Calculated properties

Crystal  Space group  System  Functional  Nearest-neighbour Mo–S distance, charge state +3 [Å]  Nearest-neighbour Mo–Ge distance, charge state -2 [Å]
Ge4Se3S  P-1, #2  interstitial Mo, an ordered alloy  r2SCAN+rVV10  2.41  2.46